DFT results

When Cr on Fe's site at the 1/2⟨111⟩ screw dislocation in Fe (space group Im-3m) (Burgers vector 1/2⟨111⟩, line along ⟨111⟩, one defect per 7.4 Å of line) is calculated with RPBE (remark: functionals differ widely in iron), the Hirshfeld μ(Cr), bulk site is 1.91 μ_B.